Within PBEsol (partly with r2SCAN force constants) + T-matrix, a W interstitial defect in 4H-SiC (P6_3mc, #186) (4H polytype, neutral) (remark: not checked against measurements; from a small supercell, whose images affect the defect strongly; the force constants are rough) is found to have a resonance frequency for phonon scattering of 4.1 THz.